Simulation summary

crystal  system  functional  d_Ir-H [angstrom]  d$_{min}$(Ir–C) [angstrom]  longest Ir–C bond length [angstrom]  z coordinate relative to the highest non-hydrogen atom of the slab without adsorbate [angstrom]
Ir(111), with a quarter layer of O in fcc hollows (2×2)  Ir atom (bonded to H and 9 C) of intact adsorbed (1,3-cyclohexadiene)(methylcyclopentadienyl)iridium, coverage 0.98 per nm²  r2SCAN+rVV10  1.90  2.11  2.31  2.9